Simulation summary

face-centered cubic Ru / r2SCAN meta-GGA / mean density of states in a window of roughly ±0.2 eV centred on EF 1.043 states/eV per atom / Fermi-surface average of vF 7.067 10⁵ m/s
Cs2HfTiBr6 (No. 164) / RPBE / mean density of states in a window of roughly ±0.2 eV centred on EF 0.155 states/eV per atom / spin polarization P close to the Fermi level 7.78 % / maximum local spin moment 1.664 μB
BiVN2F2 (No. 65) / GGA-PBEsol / mean density of states in a window of roughly ±0.2 eV centred on EF 0.440 states/eV per atom / spin polarization P close to the Fermi level 31.86 % / maximum local spin moment 0.941 μB
TaNb2Se6 (No. 12), biaxial ε∥ = +1.5%, (001) plane / PBE+D3(BJ) / mean density of states in a window of roughly ±0.2 eV centred on EF 0.477 states/eV per atom / strain energy 4.420 meV/atom / average in-plane stress (σxx + σyy)/2 (tensile > 0) 2.327 GPa
HfSSe (No. 186), at p = 1 GPa / DFT-LDA / mean density of states in a window of roughly ±0.2 eV centred on EF 0.174 states/eV per atom
MoSnSe4 (No. 187) / optB88-vdW / mean density of states in a window of roughly ±0.2 eV centred on EF 0.304 states/eV per atom
CaCoNiP2 (I-4m2), +3.6% uniaxial strain along [001] / optB86b-vdW / mean density of states in a window of roughly ±0.2 eV centred on EF 0.722 states/eV per atom / spin polarization P close to the Fermi level -30.94 % / maximum local spin moment 0.602 μB
TaAs (No. 186) / GGA-PBEsol / mean density of states in a window of roughly ±0.2 eV centred on EF 1.105 states/eV per atom / Fermi-surface average of vF 4.018 10⁵ m/s
Cu2CdSn (P-6m2), +2.4% biaxial strain in the (11-20) plane, other dimensions held / GGA-PBEsol / mean density of states in a window of roughly ±0.2 eV centred on EF 0.449 states/eV per atom / Fermi-surface average of vF 9.705 10⁵ m/s / average in-plane stress (σxx + σyy)/2 (tensile > 0) 4.399 GPa
delafossite PdCoO2 (No. 166), -3% axial strain in the [1-100] direction / GGA-PBEsol (remark: doubtful) / mean density of states in a window of roughly ±0.2 eV centred on EF 0.167 states/eV per atom
CsCl-type LiAu (Pm-3m) / GGA-PBEsol / mean density of states in a window of roughly ±0.2 eV centred on EF 0.246 states/eV per atom / Fermi-surface average of vF 11.10 10⁵ m/s
Cu (No. 225), +1.6% axial strain in the [111] direction / GGA-PBE / mean density of states in a window of roughly ±0.2 eV centred on EF 0.292 states/eV per atom / Fermi-surface average of vF 11.00 10⁵ m/s / strain energy 1.663 meV/atom / σ_uniaxial (tensile > 0) 2.896 GPa